First-principles data

Y2O2Te (space group P63/mmc)
functional: r²SCAN shifted to the HSE06 gap+SOC
ordinary-ray index of refraction at a wavelength of 589 nm: 2.58
c-axis refractive index at 589 nm: 2.66

La2Mn2O3Se2 (space group #139)
functional: r²SCAN shifted to the HSE06 gap
ordinary-ray index of refraction at a wavelength of 589 nm: 2.51
c-axis refractive index at 589 nm: 2.40

Li3DyY2S6 (space group #12)
functional: r²SCAN shifted to the HSE06 gap
RI (λ = 589 nm, ⊥ ab plane): 2.35
refractive index along the a axis at 589 nm: 2.46
refractive index for 589 nm light polarised parallel to the b-axis: 2.46

Zn2Ti3O8 (space group #166)
functional: r²SCAN shifted to the HSE06 gap
ordinary-ray index of refraction at a wavelength of 589 nm: 2.39
c-axis refractive index at 589 nm: 2.12

Sr2CoPdO5 (space group #36)
functional: r²SCAN+U shifted to the HSE06 gap
refractive index along the a axis at 589 nm: 3.00
refractive index for 589 nm light polarised parallel to the b-axis: 3.21
c-axis refractive index at 589 nm: 2.46

LiLa2US6 (space group P21/c)
functional: r²SCAN shifted to the HSE06 gap
refractive index at 589 nm at 24° to the c axis: 2.56
real part of the refractive index at 589 nm with the electric field 57° off the a axis: 2.59
refractive index for 589 nm light polarised parallel to the b-axis: 2.60

Bi4NbO8Br (space group #60)
functional: r²SCAN shifted to the HSE06 gap
refractive index along the a axis at 589 nm: 2.49
refractive index for 589 nm light polarised parallel to the b-axis: 2.45
c-axis refractive index at 589 nm: 2.39

Li4Hf3S8 (space group R-3m)
functional: r²SCAN shifted to the HSE06 gap
ordinary-ray index of refraction at a wavelength of 589 nm: 2.92
c-axis refractive index at 589 nm: 2.45

TlZnInS3 (space group P21/m)
functional: r²SCAN+rVV10 shifted to the HSE06 gap
refractive index at 589 nm at 28° to the c axis: 2.74
refractive index for 589 nm light polarised parallel to the b-axis: 2.82
real part of the refractive index at 589 nm with the electric field 11° off the a axis: 2.94

Rb3Pm2SmS6 (space group #12)
functional: r²SCAN+rVV10 shifted to the HSE06 gap
RI (λ = 589 nm, ⊥ ab plane): 2.18
refractive index along the a axis at 589 nm: 2.31
refractive index for 589 nm light polarised parallel to the b-axis: 2.31

Ca4BiO(PO4)3 (space group #11)
functional: r²SCAN shifted to the HSE06 gap+SOC
refractive index for 589 nm light polarised parallel to the b-axis: 1.78
real part of the refractive index at 589 nm with the electric field 26° off the a axis: 1.80
refractive index at 589 nm at 56° to the c axis: 1.83

C12H18Br4 (space group #9)
functional: r²SCAN+rVV10 shifted to the HSE06 gap
RI at 589 nm (close to the ab-plane normal): 1.72
refractive index for 589 nm light polarised parallel to the b-axis: 1.77
real part of the refractive index at 589 nm with the electric field 4° off the a axis: 1.77